DFT results

vdW-DF-C09 gives orthorhombic BiCuO2 (Immm) (ε_biax = -2.25% in the (010) plane) a volume per atom of 16 Å3/atom.

DFT-PBEsol predicts that CrAu4 (I4/m) (spins alternating (110) planes) has a magnetic moment of 0.0 μ_B/atom.

DFT (LDA) predicts that monoclinic Ge3Si (C2/m) has a lowest q = 0 optical phonon frequency ν_opt (minus sign if imaginary) of 62.03 cm^-1.

DFT-PBEsol predicts that monoclinic AlNbO4 (P2/c) has an E_form of -2.9 eV per atom.